{"formula": "Ca3V2O8 (calcium orthovanadate)", "sg": "C2/m", "case": "iron on the calcium site (site 1 of 2), 1/12 substitution", "xc": "HSE06 hybrid DFT", "net magnetic moment of the simulation cell (spin only) [μ_B]": 4, "maximum site-projected spin moment [μ_B]": 3.633}
{"formula": "Sr2LaTaO6", "sg": "C2/m", "xc": "MS0", "harmonic average of the effective mass of holes over crystal directions [m_0]": 3.439}
{"formula": "Mg2Pt9Sn", "sg": "P4/mmm", "xc": "r2SCAN meta-GGA", "a-axis length [Å]": 3.953, "length of lattice vector c [Å]": 11.92}
{"formula": "ZrAg5", "sg": "P4/mmm", "case": "copper on the silver site (site 3 of 3), 1/20 substitution", "xc": "MACE-MPA-0 (machine-learned potential)", "substitution energy E_sub [eV]": 0.15}
{"formula": "RbEuS2O8", "sg": "C2/c", "xc": "HSE06 hybrid DFT", "calculated maximum bandgap in the neighbourhood of the Fermi energy [eV]": 3.733, "calculated energy separation between the highest filled and lowest empty states [eV]": 2.923, "maximum site-projected spin moment [μ_B]": 5.979}
{"formula": "Ga3AlN2P2", "sg": "R3m", "case": "(11-20) facet, slab thickness = 3.5 Å", "xc": "PET-OMAD-S (machine-learned potential)", "surface energy per unit area [J/m^2]": 0.52}
{"formula": "MgGa3", "sg": "Pm-3m", "case": "(111) facet, slab thickness = 4.8 Å", "xc": "PET-OMAD-S (machine-learned potential)", "surface energy per unit area [J/m^2]": 0.53}
{"formula": "Pb6S4SeTe", "sg": "Cm", "case": "bromine on the sulfur site (site 4 of 4), 1/12 substitution", "xc": "DFT-LDA", "remark": "doubtful: it includes the strain energy of another functional's geometry", "substitution energy E_sub [eV]": -0.34}